At the r2SCAN+rVV10 level, a shorted metal-ferroelectric-metal structure of Pca2_1 Hf0.5Zr0.5O2(001) with Ti-terminated TiN(111) as top and bottom electrodes (8 cation planes thick, ordered alloy, rock-salt TiN strained to fit the film, abrupt single-domain model, polarization counted from cubic fluorite, planes counted from the interface that the polarization points away from) (remark: not checked against measurements; the film became distorted at an interface) shows an avg. cation Bader charge, cation plane no. 7 of 2.54 e and an avg. cation Bader charge, cation plane no. 8 of 1.96 e.